{"compound": "InSbSeTe2", "space_group": "R3m", "system": "freestanding sheet, 1-layer slab", "method": "PBE+D3(BJ)", "mean distance to the nearest neighbour [Å]": 2.922, "height between the outermost atoms [Å]": 6.812, "lattice constant a [Å]": 4.162}
{"compound": "Ge5STe4", "space_group": "Cm", "system": "(010) slab, 6.1 Å thick film", "method": "r2SCAN", "calculated band gap [eV]": 0.52}
{"compound": "TaC (tantalum carbide)", "system": "(110)-oriented film, approx. thickness 9 Å, V instead of the outermost Ta", "method": "PBEsol", "work function [eV]": 4.46}
{"compound": "SrCaSbI", "space_group": "P4/mmm", "method": "r2SCAN+D3(BJ)", "volume [Å³/atom]": 35.4}
{"compound": "CaZn2P2", "space_group": "P-3m1", "method": "PBEsol", "lattice constant a [Å]": 3.986, "lattice constant c [Å]": 6.735, "experimental value": "a = 4.038, c = 6.836 Å (CaAl2Si2 type, X-ray diffraction)"}
{"compound": "strontium copper antimonide SrCu2Sb2", "space_group": "P4/nmm", "method": "PBEsol", "density of states within about 0.4 eV of the Fermi level [states/eV per atom]": 0.304}
{"compound": "Ti2AlC MAX phase", "system": "Ge atom occupying an Al lattice site (GeAl), 12.5% Ge doping", "method": "PBEsol", "lattice constant a [Å]": 3.040, "lattice constant c [Å]": 13.54, "mean distance from the doped site to its 12 nearest neighbours [Å]": 2.932, "change in volume per atom [%]": -0.695}
{"compound": "hafnium tantalum carbide HfTaC2", "space_group": "R-3m", "system": "neutral C vacancy (VC), 28-atom host supercell", "method": "PBE", "density of states within about 0.4 eV of the Fermi level [states/eV per atom]": 0.252}
{"compound": "MoSTe", "space_group": "Cm", "method": "PBE+D3(BJ)", "formation energy [eV/atom]": -0.61}
{"compound": "Cd2AsBr", "space_group": "P3m1", "system": "(11-20) slab, 9.0 Å thick film", "method": "PBE", "electron affinity [eV]": 4.29}
{"compound": "Al2SeS", "system": "As atom occupying a Se lattice site (AsSe) in a sheet, 1 in every 9 substituted", "method": "LDA", "calculated widest gap near the Fermi level [eV]": 1.175, "calculated gap between filled and empty levels [eV]": 0.290}
{"compound": "TiWN2", "space_group": "Imm2", "method": "PBEsol", "calculated band gap [eV]": 0.00}
{"compound": "MgHgSeTe", "space_group": "R3m", "system": "neutral F at an interstitial site (F_{i}), 28-atom simulation cell, with respect to the elemental phases", "method": "r2SCAN", "remark": "doubtful: it includes the strain energy of another functional's geometry", "formation energy [eV]": -3.57}
{"compound": "Bi2Sb4Se6Te3", "space_group": "C2/m", "method": "PBE+D3(BJ)", "remark": "doubtful: the gap is so narrow that the bands may be inverted", "electron effective mass [m_e]": 0.12}
{"compound": "CdZnSeS", "space_group": "I212121", "system": "Br atom occupying a S lattice site (BrS), 1 in every 8 substituted", "method": "PET-OMAD-S+D3(BJ) (machine-learned potential)", "substitution energy [eV]": 0.60}
{"compound": "zinc-blende gallium arsenide", "system": "(110) slab, 22.4 Å thick film", "method": "PBEsol", "ionization potential [eV]": 4.90, "experimental value": "ionisation energy 5.5 eV (zinc blende, single crystal, (110) face, cleaved in UHV)"}